Computed values

According to r²SCAN, an O atom (bonded to 2 Ga and 1 Zn; 2.85 Å from the defect) at interstitial H (charge -1; as H on metal; nearest metals Ga at 1.9 Å, In at 1.9 Å, Ga at 3.2 Å, Ga at 3.2 Å and Ga at 3.4 Å) in a-InGaZnO4 (remark: not checked against measurements; a learned potential made the glass; usually not the lowest form at this charge; includes a lasting rearrangement of the glass; without the cell's charged background, about 0.2 eV higher per unit of positive charge; with the core hole its sign may differ) has an initial-state chemical shift of the O 1s binding energy from its mean in the defect-free film of 0.43 eV and an O 1s binding energy shift in the initial-state approximation, relative to the same atom without the defect of 0.13 eV.